Computed values

## Ni3Pd4Zn (P4/mmm)
PBEsol results
energy of formation: -0.10 eV/atom

## MnV2C (P63/mmc)
r²SCAN results
energy of formation: -0.34 eV/atom

## LTO lanthanum copper oxide
r2SCAN+U results
density: 7.03 g/cm³
energy above competing phases: 22 meV/atom
measured: density = 7.03 g/cm³ (single crystal, annealed in N2)

## Cu5FeSc4Ga2O13 (P-6m2)
r2SCAN+U results
shear modulus: 49 GPa
Young's modulus: 134 GPa

## MoSc2O5 (P42/m)
r²SCAN results
energy of formation: -3.12 eV/atom

## dibismuth triselenide (C2/m)
G0W0@r2SCAN (with r2SCAN's spin-orbit coupling added) results
theoretical least direct gap by G0W0 with spin-orbit coupling: 1.06 eV
theoretical excess of the least direct gap over the band gap by G0W0 with spin-orbit coupling: 0.07 eV

## PO2 (R3m)
r2SCAN+rVV10 results
net moment: 0.00 μB/atom

## HgNiO2 (R-3m)
r2SCAN+U results
density: 9.34 g/cm³
energy above competing phases: 12 meV/atom

## LiLa4AlTiO10 (Cmc21), (171) surface
r²SCAN results
surface energy: 1.07 J/m2

## Mn2VC(201) surface (Pnma)
r²SCAN results
work function: 4.12 eV

## manganese metatitanate-II
r2SCAN+U results
bulk modulus: 172 GPa
measured: bulk modulus = 158 GPa (LiNbO3 structure (MnTiO3 II), isothermal)

## AlCoMn (Cmcm)
r²SCAN results
largest atomic moment: 3.23 μB
magnetisation: 0.00 T
size of the spin polarisation at Fermi level: 0.00 %
lead of parallel spins over the best other order: -128 meV per magnetic atom

## Mn3ReO8 (P-3m1)
r²SCAN results
shear modulus: 75 GPa
Young's modulus: 189 GPa

## Na2IrO4 (Pbca)
HSE06 results
theoretical band gap: 0.00 eV

## Ta2SiO7 (Cmmm)
r2SCAN+rVV10 results
theoretical least direct gap: 2.43 eV

## In5Si2 (Cmcm)
r²SCAN results
volume: 24.8 Å³/atom